First-principles data

[AM05] rhombohedral BaSrLaRuO₆ [R3, no. 146]: net magnetization = 0.30 μB per atom
[HSE06] Cr₃Se₄, isolated sheet: net magnetization = 1.43 μB per atom